α-cristobalite SiO₂(101) surface with 4.9 single silanol groups per nm², gain peak (mostly the O-H stretch of OH bonded to Si) in the infrared difference spectrum (after less before, reacting groups only, field normal to the surface, 20 cm-1 line width) of the step O-MoOCl3* + H2S → O-MoOCl2(SH)* + HCl (earlier: MoOCl4 binds at O-H and loses Cl as HCl), supercell cross-section 1.6 nm² / r2SCAN+rVV10 (remark: not checked against measurements; the product may have lower forms) / IR band strength gained per cell, quoted for a single line with the same peak height: 23 km/mol
cubic InP (F4̄3m), vacancy-Mg pair (V_P–Mg_In), charge +1, spin 1/2, about C3v symmetry, nucleus: Mg with 3 P at 2.46 Å, part of the defect, 4.65 Å from the atom with the most spin / HSE (remark: this charge is never the stable one) / ²⁵Mg nuclear quadrupole coupling constant: 24.0 MHz / asymmetry parameter of the electric-field-gradient (EFG) tensor: 0.00 / atomic spin population (Voronoi partitioning): 0.053 electrons / spin-up minus spin-down p occupation in the atom's PAW sphere: 0.002 electrons
CHC(O)CC(O)O* + O* -> CC(O)CC(O)O* + OH* on Ir (100) / rev-vdW-DF2 (remark: not checked against measurements) / ΔE_rxn (species adsorbed separately): 0.22 eV
Mo (Im3̄m), brittle cleavage on a (100) plane containing an interstitial carbon layer, 2.52 C atoms/nm² (1 per 4 primitive surface cells), charge-neutral supercell, cleaved between atomic layers 1.58 Å apart / PBEsol on rescaled r2SCAN geometries (remark: not checked against measurements; may be of another magnetic state) / E_seg per C atom (bulk → relaxed cleavage surface, negative values weaken cohesion): -2.54 eV / relative shift of the relaxed separation work from the pure-crystal value: -14.7 % / relaxed cleavage energy (sum over both faces): 6.04 J m⁻²
AuAl₂ (Fm3̄m), bound B–vacancy pair, with the vacancy on the Al site,, B in a 7Al+1Au shell, one Au atom on an Al site, vacancy-formation cost included, α-rhombohedral B and elemental Al as reservoirs / r2SCAN+rVV10 on rescaled r2SCAN geometries (remark: not checked against measurements) / solution energy without ZPE correction: 2.45 eV
H₃O⁺-mediated hydrolytic cleavage of the Si-O linkage in SiH(CH₃)₂-OSiH₃, a cluster model for a silylated oxide or low-k dielectric film, in water, 3 additional explicit water molecules, 1 M etchant, associative mechanism / ωB97M-V/SMD//B3LYP-D4 (remark: this method missed its lab check; probably too high, as the hydronium must stay beside the bond) / ΔGRC relative to isolated reactants (T = 25 °C): 42.5 kJ mol⁻¹ / Gibbs free energy change for forming the intermediate adduct from the separated reactants at 25 °C: 84.1 kJ mol⁻¹ / ΔG of the product complex vs. separated reactants (25 °C): 52.5 kJ mol⁻¹
p(2×1)-O/W(110) (0.5 ML, threefold hollow), Cl atom (in Cl3Hf; bonded to Hf, and to W of the surface) of the adsorbed product of the step HfCl4 → HfCl3* + Cl*, areal coverage of 0.88 per square nanometer / PBEsol ΔSCF on r2SCAN+rVV10 geometries (remark: not checked against measurements; the product may have lower forms) / ΔBE(Cl 2p3/2) vs. Cl bonded to Hf in HfCl₄(g) (adsorbate-free surface work function Φ added): -1.70 eV
C(100)-(2×1) diamond surface bearing two H per surface dimer, one on each atom, etch step (*C)2(*CH)CH + HCl(g) → (*C)2(*CH)CCl + H2(g) (HCl replacing H), supercell cross-section 1.01 nm² / HSE06-D3(BJ)//r2SCAN+rVV10 with a ωB97M-V cluster correction (remark: not checked against measurements) / adsorption energy ΔE_ads of the unreacted species (more negative = more strongly bound): -0.14 eV / E_rxn (non-interacting products minus non-interacting reactants): 0.62 eV / E(adsorbed products) − E(separated reactants): 0.57 eV / desorption energy of the gas-phase product: 0.05 eV
bare MgO(100), ordered monolayer of the alcohol C8H18O (R-OH → RO* + H*, R = octyl, H* on a surface anion) / r2SCAN+rVV10 on rev-vdW-DF2 geometries (remark: this kind of calculation missed its lab check; at one density or more, protons moved, so the layer isn't quite the equation's product) / energetically most favorable coverage on a per-molecule basis (out of 3.25, 3.79 and 4.55): 4.55 molecules/nm²
coherently strained Si₀.₅Ge₀.₅ on (001) silicon, Ge atom (bonded to 2 Si at 2.40 to 2.41 Å and 1 Ge at 2.58 Å; 2.1 Å from the defect's centre; 2.2 Å into the Si0.5Ge0.5 from the interface) at a Ge vacancy (charge 0; 0.7 Å into the Si0.5Ge0.5 from the interface) in a stack / PBEsol ΔSCF on HSE06 geometries (remark: atoms' shifts narrowly missed their lab check; one small model of the interface; includes a wider rearrangement of the stack; atoms move off their sites) / Ge 2p CLS vs. the same atom with the defect absent: -0.20 eV / Ge 2p initial-state shift referenced to the same atom without the defect: 0.07 eV / core-hole screening contribution to the Ge 2p shift with respect to the same atom in the absence of the defect: -0.27 eV
In segregant at the N-terminated Mo(110)/TiN(111) coincidence interface, one solute atom per 0.98 nm², with TiN strained 0.2% and -2.7% to fit a 14:13 surface-cell match at 0.8° rotation / r²SCAN (remark: not checked against measurements; an idealized interface, with no sites tried inside the TiN; the fracture surfaces are metastable) / E_seg,FS (solute, bulk Mo substitutional site to TiN fracture surface, negative if bound): -2.52 eV
4H-SiC, F-C pair (Fᵢ–Cᵢ), global-minimum configuration found for each charge state / HSE (remark: the spin is unsure; not checked against measurements) / hydrostatic strain-induced shift in formation energy for charge state q = -1 at ΔV/V = -1.5%, with EF at the valence band maximum: 381 meV / hydrostatic strain-induced shift in formation energy for charge state q = -1 at ΔV/V = +1.5%, with EF at the valence band maximum: -372 meV / change in defect formation energy at -2% biaxial strain in the (001) plane for charge state -1, with the Fermi level at the VBM: 870 meV / change in defect formation energy at +2% biaxial strain in the (001) plane for charge state -1, with the Fermi level at the VBM: -1124 meV / change in defect formation energy at -1% strain under uniaxial stress along [100] for charge state -1, most favorable orientation, Fermi level at the VBM: 66 meV / change in defect formation energy at +1% strain under uniaxial stress along [100] for charge state -1, most favorable orientation, Fermi level at the VBM: -330 meV
wurtzite AlN (P63mc), C on N's site next to Hf on Al's site, charge -1, spin 1/2, about Cs symmetry, nucleus: Al with 4 N at 1.85 to 1.90 Å, 5.32 Å from the atom with the most spin, mean of 2 alike / DD-PBE0 on HSE06 geometries (remark: the isotropic part lacks core polarization) / a_iso(²⁷Al): 24.0 MHz / ²⁷Al anisotropic hyperfine constant b (A∥ = a + 2b): 1.05 MHz
polar Pca2₁ phase of ZrO₂ with 6.25 cat.% La and compensating vacancies on 1.56% of O sites, Zr₃₀La₂O₆₃ SQS supercell, one configuration, matched to the polar phase's (001) plane at +3% biaxial strain, own lowest-energy orientation / HSE06 on r2SCAN+rVV10 geometries (remark: not checked against measurements) / highest occupied energy level vs. that of the ferroelectric Pca2_1 film, aligned on the anions: -0.02 eV / anion-aligned conduction band edge, with the polar Pca21 film's conduction band edge as zero: 0.09 eV
fluorinated m-HfO₂(1̄11) with 18.3 F/nm², ligand transfer F* + PCl3 → Cl* + PFCl2, which hands Cl to a top Hf atom (originally bonded to 5 F and 3 O), 1.31 nm^2 surface supercell / RPBE//r2SCAN+rVV10 (remark: not checked against measurements; the starting site has a lower form; the surface is metastable, as it has a lower form) / adsorption energy E_ads prior to reaction, with negative values for exothermic adsorption: 0.61 eV / reaction energy to the adsorbed products, referenced to the separated reactants, excluding desorption: 1.51 eV / ΔE (separated reactants → separated products, most stable surface structure found): 0.33 eV
Ti(N(CH₃)₂)Cl₂* → TiCl₂* + N(CH₃)₂* on the Si/Ti-terminated Ti₅Si₃(0001) surface / harmonic transition-state theory on r2SCAN+rVV10//rev-vdW-DF2 (remark: the same calculation in rev-vdW-DF2 missed its lab check on barriers; run without spin, with rev-vdW-DF2's change with spin added; the program warned about an electronic state) / log₁₀ of the forward rate constant kf (s⁻¹) at 200 °C: 5.8 / log₁₀ of the forward rate constant kf (s⁻¹) at 300 °C: 7.0 / log₁₀ of the forward rate constant kf (s⁻¹) at 400 °C: 7.8 / log10 of the reverse reaction rate per site in s⁻¹ at unit coverages and 300 °C: 7.3
amorphous Ga-Zn oxide (Ga:Zn = 1:5), O atom (neighbours Ga at 1.91 Å (which has 3 O), Zn at 2.00 Å (4 O), Zn at 2.00 Å (4 O), Zn at 2.17 Å (4 O); 2.48 Å from the defect) at an O vacancy (charge 0; the missing O was bonded to 1 Ga and 3 Zn; nearest metals Ga at 1.4 Å, Zn at 1.7 Å, Zn at 2.0 Å, Zn at 2.3 Å and Zn at 3.4 Å) / r²SCAN (remark: such values missed their lab check; a learned potential made the glass) / C_Q (e²qQ/h) of ¹⁷O: -3.23 MHz / EFG tensor asymmetry: 0.69
uncovered (110) surface of SnO₂ with the rutile structure, ordered monolayer of the thiol C6HF5S (R-SH → RS* + H*, R = pentafluorophenyl, H* on a surface anion), areal density 1.86 nm⁻², 2-molecule supercell / optB88-vdW on rev-vdW-DF2 geometries (remark: not checked against measurements; sensitive to the slab's thickness) / average reaction energy per adsorbate (uncoated surface and gas as reference, negative = favourable): -2.59 eV
monoclinic β-Ga₂O₃ (C2/m) with 1.67% of the Ga atoms replaced by V (6.3×10²⁰ cm⁻³), neutral dopant in a periodic supercell, site coordinated by 6 O, undoped r2SCAN lattice parameters, without SOC / TASK on r2SCAN geometries (remark: not checked against measurements; one dopant per cell can't show mixed charge states) / number of mobile carriers per dopant in the bands of the host: 0.00
non-crystalline In–Ga–Zn oxide with [In]:[Ga]:[Zn] = 1:3:2, Zn atom (bonded to 4 O; to 5 O without the defect; 3.35 Å from the defect) at an O vacancy holding two H (charge 0; as two H on metals; the missing O was bonded to 2 Ga and 2 Zn; nearest metals Zn at 1.9 Å, Ga at 2.0 Å, Ga at 2.1 Å, Zn at 2.4 Å and Zn at 3.4 Å) / HSE06 on r2SCAN geometries (remark: such values missed their lab check; a learned potential made the glass; the sign means little, as η is near 1) / zinc-67 quadrupolar coupling C_Q: -7.2 MHz
tantalum interstitial in hydrogenated silicon nitride glass (SiN:H), 20 at.% hydrogen, in charge state +1, EF = (E_VBM + E_CBM)/2, averaged over the most favourable site per cell / HSE06 on r2SCAN geometries (remark: not checked against measurements; the glass is a bond-switching model; the glass settled further in some cells) / solution energy relative to a free tantalum atom: -5.89 eV
Si₂Cl₆* → SiCl₂SiCl₃* + Cl* step on Ni-terminated δ-Ni₂Si(100), indexed with b < a < c, at an Si precoverage of 13.4 nm⁻², cell cross-section 1.05 nm^2 / r2SCAN+rVV10//rev-vdW-DF2 (remark: the same calculation in rev-vdW-DF2 missed its lab check on clean surfaces' barriers; the saddle is mainly another motion than the bond's breaking) / intrinsic activation energy of the surface step, from the adsorbed reactant: 0.52 eV / TS energy vs. gas-phase reactant: -0.09 eV
In (I4/mmm), body-centred tetragonal structure, in shear on (011) along [111̄], other stresses relaxed / GGA-PBEsol (remark: not checked against measurements; in r2SCAN the structure is unstable, or nearly so, even before it's strained; so low a stress is rough, and there may be a later peak; the structure may change to another form before the highest stress; the functionals may not fail in the same way; earlier instabilities weren't tested) / engineering shear strain γ at the ideal shear strength: 28 %
Ge(100)-(2×1), with one H on each dimer atom, O atom (in HO3; bonded to O, and to Ge of the surface) of reacted O3 (turned into HO3 (with H from the slab, on Ge)), coverage 0.78 per nm² / PBEsol ΔSCF on r2SCAN+rVV10 geometries (remark: other products may be lower; less sure, as electrons probably drifted into a level that the hole pulls down) / O 1s binding energy (referenced to the vacuum level of the adsorbate-free surface, calibrated to one measured line): 536.54 eV
amorphous Al₂O₃/amorphous In₃GaZn₂O₈ heterostructure, O vacancy with added S (charge +6; 1.1 Å into the amorphous In3GaZn2O8 from the interface; nearest its centre are S at 0.0 Å, O at 1.5 Å and O at 1.5 Å) in a stack / PBEsol on HSE06 geometries (remark: atoms' shifts narrowly missed their lab check; one small model of the interface; includes a wider rearrangement of the stack; an unsure alignment; atoms move off their sites; the passivant doesn't stay bonded at the defect) / initial-state contribution to the defect-induced O 1s binding-energy shift ΔEB of an individual atom 1.5 Å from the defect center (algebraically lower of 2 distinct shifts at that distance): 2.91 eV / defect-induced ΔEB(O 1s) (initial state, one atom 1.5 Å from the defect center, higher of 2 distinct values there): 3.86 eV / initial-state O 1s binding energy shift due to the defect, for a single atom 1.6 Å from the defect centre: 4.52 eV / initial-state Al 2p binding energy shift due to the defect, for a single atom 2.8 Å from the defect centre: 1.68 eV / initial-state Al 2p binding energy shift due to the defect, for a single atom 2.9 Å from the defect centre: 1.83 eV / initial-state Zn 2p binding energy shift due to the defect, for a single atom 3.0 Å from the defect centre: 1.60 eV
amorphous indium-gallium oxide (1:5 In:Ga), Ga atom (bonded to 5 O; 3.85 Å from the defect) at interstitial H (charge -1; as H on metal; nearest metals Ga at 1.5 Å, Ga at 3.0 Å, Ga at 3.0 Å, Ga at 3.2 Å and Ga at 3.3 Å) / HSE06 on r2SCAN geometries (remark: such values missed their lab check; a learned potential made the glass; usually not the lowest form at this charge) / C_Q(⁷¹Ga): -16.9 MHz
transition state of the first step in aqueous-phase Si-O cleavage of the SiO₂ model compound Si(OH)₂F-OSi(OH)₃ by H2O, no further explicit waters, etchant at 1 mol/L, associative path; at this point: Si-O forms / B3LYP-D4/C-PCM / Si–O distance to the leaving group: 1.631 Å / imaginary frequency magnitude: 150 cm⁻¹ / internuclear distance of the nascent Si–O bond: 2.265 Å / angle between the incoming and leaving groups at the reaction center: 85 deg
reactant complex of the gas-phase ligand exchange SiH2(CH3)(N(CH3)2) + AlH3 → SiH3N(CH3)2 + AlH2(CH3), multiplicity = 1 / ωB97X-D3(BJ) / distance between the Si and C atoms whose bond is broken in the reaction: 1.85 Å / Mayer bond order (MBO) of the Si–C bond cleaved during the reaction: 1.15 / distance between the Al and H atoms whose bond is broken in the reaction: 1.61 Å / Mayer bond order (MBO) of the Al–H bond cleaved during the reaction: 0.94 / silicon–hydrogen distance for the bond that the reaction forms: 3.08 Å / Mayer bond order of the Si–H bond formed in the reaction: 0.02
zinc-blende GaAs (F4̄3m), Ag hopping between interstitial positions, path: the lowest for long-range travel, charge +1 / HSE (remark: a rival form or path lies close; the same calculation in r2SCAN missed its lab check) / lowest eigenvalue of the saddle-point elastic dipole tensor relative to the orientation-averaged ground state (positive for lattice expansion): -1.0 eV / middle eigenvalue of ΔP = P_saddle − ⟨P_ground state⟩, with ⟨ ⟩ the average over orientations (positive for lattice expansion): 3.2 eV / largest eigenvalue of ΔPij = Pij(saddle) − ⟨Pij(ground state)⟩ averaged over orientations (positive for lattice expansion): 3.2 eV
β-Si₃N₄(0001) with NH₂ and NH coverages of 6.0 and 6.0 nm⁻², band of the antisymmetric Si-N stretch of NH bonded to two Si (2 modes per cell) at the reacting site after the step N-H* + HfI4 → N-HfI3* + HI, supercell cross-section 1.5 nm² / rev-vdW-DF2 (remark: not checked against measurements; the product may have lower forms) / infrared intensity per cell for polarization perpendicular to the surface: 18 km/mol
Ca on W's site in free-standing monolayer 2H-WSe2 / HSE (remark: such sites, shapes and spins missed their lab check) / overall spin moment when the charge is +1: 1 Bohr magnetons / nearest-neighbour Ca–Se distance in charge state +1: 2.73 Å / Bader charge of Ca for the defect in charge state +1: 1.34 e / nearest-neighbour Ca–Se distance in charge state 0: 2.73 Å / Bader charge of Ca for the defect in charge state 0: 1.34 e / nearest-neighbour Ca–Se distance in charge state -1: 2.73 Å
interface model of monoclinic HfO₂(001) on a-SiO₂, O atom (bonded to 4 Hf at 2.14 to 2.31 Å; 2.3 Å from the defect's centre; 5.2 Å into the monoclinic HfO2 from the interface) at an O vacancy (charge +1; spin moment 1 μB; 5.9 Å into the monoclinic HfO2 from the interface) in a stack / PBEsol ΔSCF on HSE06 geometries (remark: atoms' shifts narrowly missed their lab check; one small model of the interface; the mean of any spin-split line) / O 1s XPS peak shift on the binding-energy scale, measured from the mean position inside the defect-free monoclinic-phase HfO₂: 0.67 eV